## tetragonal CuAlS<sub>2</sub>(110)/cubic BeSe(110) stack
r²SCAN+rVV10 with HSE06 band edges results
VBM of CuAlS<sub>2</sub> relative to BeSe: 0.0805 eV

## F-43m ZnTe(110) on I-42d ZnSnAs2(110)
r²SCAN+rVV10 with HSE06 band edges results
VBM of ZnTe relative to ZnSnAs<sub>2</sub>: -0.271 eV
CBM of ZnTe relative to ZnSnAs<sub>2</sub>: 1.12 eV

## rock-salt MgO(100)/cubic MgS(100) stack
r²SCAN+rVV10 with HSE06 band edges results
VBM of MgO relative to MgS: -0.972 eV
CBM of MgO relative to MgS: 1.89 eV

## cubic BaZrO<sub>3</sub>(110)/cubic GaAs(110) stack
r²SCAN+rVV10 with HSE06 band edges results
VBM of BaZrO<sub>3</sub> relative to GaAs: -3.31 eV
CBM of BaZrO<sub>3</sub> relative to GaAs: 0.0609 eV

## δ-ZnCl<sub>2</sub>(100)/wurtz-stannite Cu<sub>2</sub>CdSiS<sub>4</sub>(010) stack
r²SCAN+rVV10 with HSE06 band edges results
VBM of ZnCl<sub>2</sub> relative to Cu<sub>2</sub>CdSiS<sub>4</sub>: -2.24 eV
CBM of ZnCl<sub>2</sub> relative to Cu<sub>2</sub>CdSiS<sub>4</sub>: 0.966 eV

## SiO<sub>2</sub>(001) (P4<sub>1</sub>2<sub>1</sub>2)/sillenite Bi<sub>12</sub>SiO<sub>20</sub>(100) stack, lattice match 2
r²SCAN+rVV10 with HSE06 band edges results
VBM of SiO<sub>2</sub> relative to Bi<sub>12</sub>SiO<sub>20</sub>: -2.12 eV
CBM of SiO<sub>2</sub> relative to Bi<sub>12</sub>SiO<sub>20</sub>: 2.07 eV

## P-3m1 CaI2(0001) on R-3m Sr2NI(0001), fit 2
r²SCAN+rVV10 with HSE06 band edges results
VBM of CaI<sub>2</sub> relative to Sr<sub>2</sub>NI: -0.919 eV
CBM of CaI<sub>2</sub> relative to Sr<sub>2</sub>NI: 0.561 eV

## I4/mmm SnF4(001) on I4/m Ba2CaWO6(001)
r²SCAN+rVV10 with HSE06 band edges results
VBM of SnF<sub>4</sub> relative to Ba<sub>2</sub>CaWO<sub>6</sub>: -3.96 eV
CBM of SnF<sub>4</sub> relative to Ba<sub>2</sub>CaWO<sub>6</sub>: -2.66 eV

## orthorhombic SrHfO<sub>3</sub>(010)/orthorhombic Sr<sub>3</sub>Sn<sub>2</sub>O<sub>7</sub>(100) stack
r²SCAN+rVV10 with HSE06 band edges results
VBM of SrHfO<sub>3</sub> relative to Sr<sub>3</sub>Sn<sub>2</sub>O<sub>7</sub>: 0.0406 eV
CBM of SrHfO<sub>3</sub> relative to Sr<sub>3</sub>Sn<sub>2</sub>O<sub>7</sub>: 1.65 eV

## Fm-3m SrSe(100) on Pa-3 MgTe2(100)
r²SCAN+rVV10 with HSE06 band edges results
VBM of SrSe relative to MgTe<sub>2</sub>: -0.0493 eV
CBM of SrSe relative to MgTe<sub>2</sub>: 1.15 eV

## rosiaite-type PbSb<sub>2</sub>O<sub>6</sub>(10-12)/cubic SrTiO<sub>3</sub>(100) stack
r²SCAN+rVV10 with HSE06 band edges results
VBM of PbSb<sub>2</sub>O<sub>6</sub> relative to SrTiO<sub>3</sub>: 0.240 eV
CBM of PbSb<sub>2</sub>O<sub>6</sub> relative to SrTiO<sub>3</sub>: 0.119 eV

## cubic CdS(110)/orthorhombic LaYO<sub>3</sub>(100) stack
r²SCAN+rVV10 with HSE06 band edges results
VBM of CdS relative to LaYO<sub>3</sub>: 0.756 eV
CBM of CdS relative to LaYO<sub>3</sub>: -3.49 eV